Within PBEsol, Co2Si2Zr (space group Fmmm, #69) is found to have a DOS near EF (about ±0.4 eV) of 0.566 states/eV per atom and a highest phonon frequency at q = 0 for the cell used in the calculation of 514.4 1/cm.

Within GFN1-xTB (tight binding), Nb2S7SeW2 (space group Pm, #6) is found to have a DOS near EF (about ±0.4 eV) of 0.529 states/eV per atom.

A neutral vacancy on the Cr sublattice (VCr) in C2CrTi (space group R-3m, #166) (28-atom cell) was studied in revTPSS (remark: doubtful: the average over energy may be far from the value at the Fermi level itself, and can even change the other way), where its DOS near EF (about ±0.4 eV) equals 0.489 states/eV per atom.

Within PBEsol, a neutral vacancy on the Ni sublattice (VNi) (site 2 of 3) in Co2Ni3PtSi6 (space group Pm, #6) (24-atom cell) is found to have a DOS near EF (about ±0.4 eV) of 0.321 states/eV per atom.

A two-dimensional crystal of NbSSe4Te3W3 was studied in LDA, where its DOS near EF (about ±0.4 eV) equals 0.457 states/eV per atom.

Within PBE, a Bi-on-Si substitution (BiSi) in Co4SiY (space group P-6m2, #187) (25% Bi) is found to have a DOS near EF (about ±0.4 eV) of 1.190 states/eV per atom, a spin polarization around the Fermi energy of -55.49 %, a total spin moment ms of the cell of 16.26 μ_B and a largest on-site spin moment of 1.512 μ_B.

Al8C3Si3 (space group Cm, #8) was studied in PBEsol, where its DOS near EF (about ±0.4 eV) equals 0.194 states/eV per atom.

Li7Si4Zn (space group R-3m, #166) (far pair) was studied in LDA, where its DOS near EF (about ±0.4 eV) equals 0.205 states/eV per atom.

An In-on-Si substitution (InSi) (site 3 of 3) in CGe4Si3Sn2 (space group Imm2, #44) (1 in 9) was studied in LDA, where its DOS near EF (about ±0.4 eV) equals 0.178 states/eV per atom.

A Ge-on-Si substitution (GeSi) (site 1 of 2) in PtSi2Ti (space group Pmn21, #31) (25% Ge) was studied in revPBE, where its DOS near EF (about ±0.4 eV) equals 0.436 states/eV per atom.

Pd substituting for Pt (next to 3 Co, 3 Ir and 6 Pt) in IrCo2Pt3 (space group P-3m1) (8.33% Pd) was studied in PBEsol, where its DOS near EF (about ±0.4 eV) equals 1.234 states/eV per atom, its spin polarization around the Fermi energy equals -33.19 %, its total spin moment ms of the cell equals 16.86 μ_B and its largest on-site spin moment equals 1.859 μ_B.

A neutral Sn vacancy (next to 3 S and 3 Te) in Sn2S3Te (space group P3m1) (24-atom cell) was studied in PBE+D3(BJ), where its DOS near EF (about ±0.4 eV) equals 0.175 states/eV per atom.

A B-on-C substitution (BC) in C2GeSi3 (space group I-4m2, #119) (1 in 10) was studied in LDA, where its DOS near EF (about ±0.4 eV) equals 0.176 states/eV per atom.

Within PBE, Pt4S2SbSe5 (space group Cm, #8) (close pair) is found to have a DOS near EF (about ±0.4 eV) of 0.253 states/eV per atom.

Within PBE, an Al-on-Au substitution (AlAu) in AuCoCuIn (space group F-43m, #216) (25% Al) is found to have a DOS near EF (about ±0.4 eV) of 0.676 states/eV per atom and a total spin moment ms of the cell of 1.886 μ_B.

A neutral vacancy on the S sublattice (VS) (site 2 of 3) in PdS6Ta2 (space group C2/m, #12) (27-atom cell) was studied in LDA, where its DOS near EF (about ±0.4 eV) equals 0.269 states/eV per atom.

A neutral Zr vacancy in Hf2Zr2CN3 (space group R-3m) (32-atom cell) was studied in r²SCAN, where its DOS near EF (about ±0.4 eV) equals 0.230 states/eV per atom.

Li2Pd4SnZn (space group R-3m, #166) was studied in SCAN, where its DOS near EF (about ±0.4 eV) equals 0.351 states/eV per atom.

PtSTe (space group Cm, #8) was studied in PBE, where its DOS near EF (about ±0.4 eV) equals 0.283 states/eV per atom.

Within PW91, O substituting for N (site 3 of 3) in Hf3Zr2N5 (space group C2/m) (6.67% O) is found to have a DOS near EF (about ±0.4 eV) of 0.318 states/eV per atom.

ZrTiN2 (space group P4/mmm) was studied in PBE, where its DOS near EF (about ±0.4 eV) equals 0.435 states/eV per atom.

Within r²SCAN, N substituting for C (site 5 of 8) in MoSi7C8 (space group R3m) (12.5% N) is found to have a DOS near EF (about ±0.4 eV) of 0.208 states/eV per atom.

Within r²SCAN, a neutral vacancy on the Mo sublattice (VMo) in HfMoN2 (space group P-6m2, #187) (32-atom cell) is found to have a DOS near EF (about ±0.4 eV) of 0.449 states/eV per atom.

Within optB88-vdW, a neutral vacancy on the Cu sublattice (VCu) in Al5CuNbTi (space group P4/mmm, #123) (32-atom cell) is found to have a DOS near EF (about ±0.4 eV) of 0.693 states/eV per atom.

Within LDA, CGeSi2 (space group P3m1, #156) is found to have a DOS near EF (about ±0.4 eV) of 0.215 states/eV per atom.

Within PBEsol, a Mo-on-W substitution (MoW) in B4ThW (space group Cmmm, #65) (1 in 4) is found to have a DOS near EF (about ±0.4 eV) of 0.320 states/eV per atom.

A Hf-on-Zr substitution (HfZr) (next to 6 C) in CNZr2 (space group P4/mmm, #123) (4.17% Hf) was studied in PBEsol, where its DOS near EF (about ±0.4 eV) equals 0.263 states/eV per atom.

MoWGe2Si2 (space group I41md) was studied in PBEsol, where its DOS near EF (about ±0.4 eV) equals 0.181 states/eV per atom and its mixing enthalpy with respect to I4mm WGeSi and I4mm MoGeSi equals -1.700 meV per atom.

Cd substituting for Au in SrAuSi3 (space group I4mm) (under +0.75% of biaxial strain in the (001) plane (on the ordered crystal's own axes), 1 in 9) was studied in r²SCAN, where its DOS near EF (about ±0.4 eV) equals 0.226 states/eV per atom.

Within GFN1-xTB (tight binding), a neutral Sn vacancy in SnGe6Si (space group P3m1) (32-atom cell) is found to have a DOS near EF (about ±0.4 eV) of 0.309 states/eV per atom.

A neutral Hf vacancy (site 1 of 2) in Hf4WC5 (space group R-3m) (30-atom cell) was studied in PBE, where its DOS near EF (about ±0.4 eV) equals 0.279 states/eV per atom.

A Li-on-Cu substitution (LiCu) (site 1 of 2) in BaCu2O6Sr3 (space group C2, #5) (25% Li) was studied in PBEsol, where its DOS near EF (about ±0.4 eV) equals 0.131 states/eV per atom.